Computed values

With r²SCAN, we obtain for a P vacancy in zinc-blende InP (charge +3, atom: P with 4 In at 2.49 to 2.61 Å, 4.2 Å from the defect) a ground-state Bader charge of P of -0.80 e and a shift in the QTAIM atomic charge of P from its value in the defect-free crystal of 0.02 e.